With DFT (r2SCAN), we obtain for Sr3Zn4Si2 [C2/m, no. 12] (+1.5% biaxial strain in the (001) plane) a unit-cell parameter a of 11.88 angstrom, a unit cell dimension b of 4.378 angstrom, a cell parameter along the c axis of 8.709 angstrom, a theoretical density of 4.332 g/cm3, a mean distance to the closest neighbouring atom of 2.753 angstrom and a minimum first-shell coordination distance d_min of Sr of 3.271 angstrom.
Calculations on alpha-tungsten(VI) oxide [P4/ncc, no. 130] (+0.75% uniaxial strain along [001]) with TPSSh yield a theoretical bandgap of 1.80 eV. When unstrained WO3 (P21/c) is measured, the band gap is 2.6 eV (bulk).
With PET-OMat-S (machine-learned potential), we obtain for AuCu4Ni2 [P-1, no. 2] a lowest optical phonon frequency at Γ (imaginary shown as negative) of 111.0 cm-1.
With PET-MAD-S 1.6 (machine-learned potential), we obtain for RhZn2Ga [P21/m, no. 11] a lowest optical phonon frequency at Γ (imaginary shown as negative) of 54.66 cm-1.
Calculations on CaNi2Pd2Al6 [Amm2, no. 38] with DFT (PBEsol) yield a heat of formation of -0.64 eV/atom.
Calculations on Mg3Cd2ZnTe6 [P-4m2, no. 115] (+1.5% uniaxial strain along [001]) with hybrid DFT (HSE06) yield a unit-cell parameter a of 4.524 angstrom, a cell parameter along the c axis of 19.65 angstrom, a theoretical density of 4.662 g/cm3, a mean distance to the closest neighbouring atom of 2.777 angstrom, a minimum first-shell coordination distance d_min of Zn of 2.703 angstrom and a maximum first-shell bond length around zinc of 2.703 angstrom.
Calculations on Ir2Pt [P-3m1, no. 164] with hybrid DFT (HSE06) yield a theoretical bandgap of 0.00 eV.
With MACE-MPA-0 (machine-learned potential), we obtain for tin monoxide (SnO) [Pmn21, no. 31] (remark: doubtful: it includes the strain energy of another functional's geometry) a heat of formation of -1.33 eV/atom. When SnO (P4/nmm) is measured, the formation enthalpy is -1.483 eV/atom (298 K).